Simulation summary

Q: What does r²SCAN give for a Ga atom (neighbours O at 1.81, 1.82 and 1.82 Å; H at 1.72 Å; nearest metal Ga at 3.22 Å; 1.72 Å from the defect) at an O vacancy holding two H (charge +2; as one H on metal and a hydroxyl; the missing O was bonded to 2 Ga and 2 Zn; nearest metals Ga at 1.8 Å, Ga at 1.9 Å, Zn at 2.6 Å, Zn at 3.4 Å and Zn at 3.6 Å) in low-density amorphous InGaZnO<sub>4</sub> (5.24 g/cm³) (remark: not checked against measurements; a learned potential made the glass; includes a lasting rearrangement of the glass; without the cell's charged background, about 0.2 eV higher per unit of positive charge; with the core hole its sign may differ)?
A: The Ga 1s binding energy shift without final-state effects, relative to the Ga average in the defect-free film is 0.40 eV and the initial-state Ga 1s core-level shift (CLS) from the same atom's binding energy in the pristine structure is 0.41 eV.